Computed values

Formula & Space group & System & Functional & Result \\
\hline
trigonal MoHfC & P3m1 & - & WC & density of states within about 0.2 eV of the Fermi level 0.676 states/eV per atom; mean Fermi velocity 2.205 10⁵ m/s \\
monoclinic ZrSnAs2I2 & P2/m & ε_biax = +3% in the (100) plane & PBE+D3(BJ) & density of states within about 0.2 eV of the Fermi level 0.620 states/eV per atom; mean in-plane stress, positive in tension 0.696 GPa \\
CoAgO4 & Amm2 & - & TPSS & density of states within about 0.2 eV of the Fermi level 0.620 states/eV per atom \\
TaW2S5Se & - & sheet & vdW-DF-cx & density of states within about 0.2 eV of the Fermi level 0.329 states/eV per atom \\